DFT results

1. H interstitial near where pseudomorphic Al0.25Ga0.75As meets the (001) face of GaAs, distance from interface 2 7.0 Å into GaAs, charge +1 structure bonded to 1 As + 1 Ga, charge -1 structure bonded to 1 Ga: HSE06 (remark: one site in one model; a metastable level; this method missed its lab check) Et − Ev (+1/0), GaAs 1.24 eV, trap level (+1/0) below EC of GaAs 0.01 eV, Et − Ev (+1/0), Al0.25Ga0.75As 1.37 eV, trap level (+1/0) below EC of Al0.25Ga0.75As 0.20 eV
2. hexagonal lanthanum oxide (space group P-3m1, trigonal), germanium–oxygen complex (Ge_La–O_i), charge 0, spin 1/2, about C1 symmetry, nucleus: La with 7 O at 2.37 to 2.67 Å, 2.63 Å from the atom with the most spin: DD-PBE0 on HSE06 geometries (remark: this charge is never the stable one) atomic spin population (Voronoi partitioning) -0.002 electrons
3. OH-terminated amorphous Ta2O5 (4.7 OH nm⁻²), adsorbed product of the step O-H* + Zr(NEtMe)4 → O-Zr(NEtMe)3* + HNEtMe, adsorbate coverage of 0.79 per nm²: r2SCAN on r2SCAN+rVV10 geometries (remark: one small patch, and a learned potential made the glass; the surface is metastable, as it has a lower form; the product may have lower forms) vacuum level (VL) shift due to the adsorbate, referenced to the adsorbate-free surface -0.23 eV
4. P21/c HfO2 with 12.5% of the cations replaced by Ti, polar-phase (111) in-plane lattice, ε∥ = 0%, this phase in its lowest-energy epitaxial orientation, single quasirandom Hf28Ti4O64 supercell: r2SCAN+rVV10 (remark: not checked against measurements; the monoclinic phase is strongly distorted) ΔE vs. polar Pca21 film 20.6 meV per formula unit
5. the reaction AlH3(N(CH3)3)* → AlH3* + N(CH3)3* on Al-terminated γ-TiAl(110) precovered with 8.8 Cl per nm², 1.37 nm² cell: harmonic transition-state theory on r2SCAN+rVV10//rev-vdW-DF2 (remark: the same calculation in rev-vdW-DF2 missed its lab check on clean surfaces' barriers; the surface itself rearranges; the layer rearranges into a lower form than its reference; an adsorbed state may be short-lived; it may split as it lands; the layer has a lower arrangement that the search missed; counts from the reactant's rearranged layer; the search may have missed a lower arrangement of the layer; may include a further rebuilding of the surface; the layer is metastable; only an estimate, as no saddle converged; the slab's lower magnetic state isn't used; may be too fast, as any rise to the separated fragments isn't counted) log10(kf/s⁻¹) at 200 °C 2.1, log10(kf/s⁻¹) at 300 °C 4.1, log10(kf/s⁻¹) at 400 °C 5.6
6. cobalt (space group Fm-3m, cubic), fully relaxed (111)[1-10] shear deformation: PBEsol strain along the plane normal under 1.4% shear 0.0 %, strain along the plane normal under 3.5% shear 0.1 %, strain along the plane normal under 7% shear 0.2 %, strain along the plane normal under 10.5% shear 0.3 %, strain along the plane normal under 12.2% shear 0.4 %, strain along the plane normal under 14% shear 0.4 %
7. bismuth solute at the Σ7 CSL symmetric tilt boundary (321)[-111] in fcc copper, one impurity atom per 0.96 nm²: RPBE (remark: the same calculation in r2SCAN missed its lab check) E_seg,min (from a bulk Cu substitutional site, negative if bound) -1.07 eV
8. Mo(110) with no preadsorbed species, gain peak (mostly the C-O stretch of O bonded to C and two Mo; the 3rd highest in wavenumber of 3 such) in the infrared difference spectrum (after less before, reacting groups only, field normal to the surface, 20 cm-1 line width) of the step Ru(dmbd)(CO)3 → Ru(dmbd)(CO)2* + CO* (dmbd = 2,3-dimethylbutadiene), cell area 1.1 nm²: r2SCAN+rVV10 (remark: not checked against measurements; the product may have lower forms) per-cell gain in infrared absorption intensity, given as that of one equally tall line 3.5 km/mol
9. bulk MgO (space group Fm-3m), etch reaction MgO(s) + 2 HCl(g) + 2 N2H4(g) → MgCl2(N2H4)2(g) + H2O(g): r2SCAN+rVV10 ΔE_rxn per atom removed (overall reaction) -1.27 eV
10. monoclinic zirconia (space group P21/c, monoclinic), silicon–titanium complex (Si_Zr–Ti_Zr), charge -1, spin 1/2, about C1 symmetry, nucleus: O with 1 Si at 1.65 Å, 1 Ti at 2.03 Å and 1 Zr at 2.10 Å, 2.03 Å from the atom with the most spin: r2SCAN on HSE06 geometries electric quadrupole interaction constant eQV_zz/h of O-17 1.81 MHz, atomic spin population (Voronoi partitioning) 0.004 electrons
11. 4H-SiC (space group P63mc), interstitial Pt, 4H polytype, neutral, 1e20 defects/cm³: r2SCAN + T-matrix and Boltzmann transport (remark: this method missed its lab check) average phonon-defect scattering rate at 2 THz due to force-constant changes only 1.1 ns⁻¹, average phonon-defect scattering rate at 3 THz due to force-constant changes only 9.2 ns⁻¹, average phonon-defect scattering rate at 4 THz due to force-constant changes only 69 ns⁻¹, average phonon-defect scattering rate at 6 THz due to force-constant changes only 170 ns⁻¹, average phonon-defect scattering rate at 8 THz due to force-constant changes only 160 ns⁻¹, average phonon-defect scattering rate at 12 THz due to force-constant changes only 140 ns⁻¹
12. AuAl2 (space group Fm-3m), Pt migration by the vacancy mechanism, starting from Pt on Al's site and a vacancy of Al, whose lowest pair has Pt moved to Au's site, rich limits set by the pure elements or spontaneous vacancies, ignoring other compounds: PBEsol on r2SCAN geometries (remark: the same calculation in r2SCAN missed its lab check; diffusion in real samples may be far faster) activation energy of diffusion with equilibrium vacancies, Au-rich 1.97 eV, activation energy of diffusion with equilibrium vacancies, Al-rich 2.65 eV
13. reaction of RuCl4 with N2H4 to form Ru(NH2NH)Cl3 and HCl in the gas phase: PBE0-D3(BJ)//ωB97X-D3(BJ) (remark: the same calculation in ωB97M-V missed its lab check on activation energies; the saddle lies below the separated products; a ground state's spin is unsure; spin-contaminated) activation enthalpy ΔH‡ at 298 K for the singlet pathway from isolated reactants -69.7 kJ/mol
14. anatase TiO2 with 1 Lu for Ti and 1 F for O in 16 formula units, lowest arrangement found, stress-free, space group Pm, the ideal anatase cell's axes a ≤ b: PBEsol (remark: not checked against measurements; functionals disagree on whether it's polar; includes local shifts around the defects) average a-axis polar displacement of titanium atoms 0.000 Å, avg. Ti polar shift ∥ b 0.005 Å, polar displacement parallel to c averaged over titanium sites 0.018 Å
15. reaction TiCp2* + H* → Ti(Cp)* + CpH* on Si/Ti-terminated Ti5Si3(0001): r2SCAN+rVV10//rev-vdW-DF2 (remark: this method puts whole depositions too far uphill; run without spin, with rev-vdW-DF2's change with spin added; the program warned about an electronic state) reaction energy with each species adsorbed separately 1.25 eV
16. unsupported 6-cation-layer slab model of the rutile (P42/mnm) TiO2 (110) surface, 2×1 in-plane supercell, bare slab, 1 Mg replacing Ti plus 1 O vacancy in a 38 Å² cell, dopants in the film's middle layers: r2SCAN+rVV10 (remark: not checked against measurements) average effective coordination number of Mg 4.9, average Mg bond length 1.971 Å, mean net atomic charge of Mg from Bader analysis 1.68 e, shortest Mg–vacancy distance d(Mg–V_O) 2.02 Å, mean Δ(bond vector) far from dopants 0.02 Å
17. W monomer on Rh(110): PBEsol (remark: the adatom is metastable, as it's lower once it enters or rearranges the surface) nearest-neighbour distance to Rh at the preferred adsorption site 2.41 Å, had at the global-minimum site (zero at the clean surface's outermost atom) 1.12 Å, Bader charge at the lowest-energy site 0.75 e, adatom local spin magnetic moment, magnitude, by Hirshfeld analysis at the energetically most favorable site 0.00 Bohr magnetons
18. GaN(10-10):NH2,H (one NH2 per top Ga, one H per top N) + 6.1 HCl nm⁻², removal of one surface atom as GaCl3(g), 0.99 nm² surface cell: HSE06//r2SCAN+rVV10 (remark: not checked against measurements; an upper bound) removal energy at the easiest site found, with any ligands taken from the surface 2.60 eV
19. nickel monoaluminide (space group Pm-3m, cubic), [210] tensile deformation with full transverse and shear relaxation: r2SCAN (remark: past the first instability in r2SCAN) d(Ni–Ni) (most elongated Ni–Ni bond, tensile strain ε = 45%) 4.111 Å
20. a-InGaO (In:Ga = 1:1), Ga atom (with a share of the trapped electrons; neighbours O at 1.90, 1.92 and 1.92 Å; nearest metal Ga at 3.08 Å; 1.56 Å from the defect) at an O vacancy with one H 2.6 Å away (charge -1; as H on metal; the missing O was bonded to 2 In and 1 Ga; the metals nearest to the vacant site are Ga at 1.6 Å, In at 1.9 Å, In at 2.0 Å, Ga at 3.6 Å and In at 3.7 Å): r2SCAN (remark: a learned potential made the glass; metals trap two of the electrons, and in HSE06 such forms are almost never as stable as charge +1) Δns in the atomic sphere relative to the same atom without the defect 0.10
21. bare Ir(111), ordered monolayer of the carboxylic acid C9H18O2 (R-COOH → RCOO* + ½ H2, R = octyl), 3.93 molecules per nm², 1 per cell: BEEF-vdW on rev-vdW-DF2 geometries (remark: not checked against measurements; a thicker slab probably binds a little more strongly) SAM formation energy per molecule vs the unfunctionalized surface and gas-phase precursor (negative if exothermic) -1.00 eV
22. the product complex of the gas-phase ligand exchange AlHCl2 + SiH4 → AlH2Cl + SiH3Cl, singlet: r2SCAN-D4//ωB97X-D3(BJ) (remark: not checked against measurements) enthalpy relative to the separated reactants at 298 K 37.4 kJ/mol
23. β-gallium oxide (space group C2/m, monoclinic), selenium on the oxygen site, charge +1, spin 1/2, on the O site with 3 Ga at a mean 1.91 Å, about C1 symmetry, nucleus: Ga with 3 O at 1.81 to 1.83 Å and 1 Se at 2.32 Å, 2.32 Å from the atom with the most spin: DD-PBE0 on HSE06 geometries (remark: this charge is never the stable one) CQ(⁶⁹Ga) 37.7 MHz, atomic spin population (Voronoi partitioning) 0.001 electrons
24. a-InGaO (In:Ga = 2:1), Ga atom (bonded to 4 O; 3.77 Å from the defect) at interstitial H (charge +1; as a hydroxyl; nearest metals In at 2.6 Å, In at 2.8 Å, In at 2.8 Å, Ga at 3.3 Å and In at 3.6 Å): r2SCAN (remark: not checked against measurements; a learned potential made the glass; without the cell's charged background, about 0.2 eV higher per unit of positive charge; with the core hole its sign may differ) initial-state contribution to the Ga 1s binding energy shift from the average over Ga atoms in the defect-free film 0.17 eV, initial-state chemical shift of the Ga 1s XPS binding energy from the same atom's defect-free value -0.23 eV